DFT results

r2SCAN meta-GGA gives Zr$_2$SiAs$_3$ (P$\bar{4}$m2) a magnetic moment of 0.0 μB per atom.